Calculated properties

| Compound | System | Method | Remark | Result |
|---|---|---|---|---|
| pristine Cu(111) | ordered monolayer of the carboxylic acid C3H6O2 (R-COOH → RCOO* + ½ H2, R = ethyl) | optB88-vdW on rev-vdW-DF2 geometries | this kind of calculation missed its lab check | packing density with the lowest energy per molecule (out of 3.64, 4.55 and 5.21) 4.55 molecules/nm² |
| pristine Ru(0001) | ordered monolayer of the phosphonic acid C4H11O3P (R-PO(OH)2 → RPO3H* + ½ H2, R = butyl) | r²SCAN+rVV10 on rev-vdW-DF2 geometries | this kind of calculation missed its lab check | packing density with the lowest energy per molecule (out of 3.17, 3.97 and 4.54) 4.54 molecules/nm² |